Simulation summary

The Ga–vacancy pair (GaGe–VGe) in diamond-cubic germanium (at the measured lattice, charge 0, spin 1/2, about Cs symmetry, nucleus: Ge with 4 Ge at 2.45 to 2.48 Å, 5.91 Å from the atom with the most spin, mean of 2 alike) was studied in DFT-HSE06 (remark: sensitive to the k-mesh), where its integrated spin magnetization in the atom's Voronoi volume equals 0.029 electrons, its local s-channel spin population (PAW-sphere projection) equals 0.005 electrons and its integrated p spin density inside the atomic PAW sphere equals 0.013 electrons.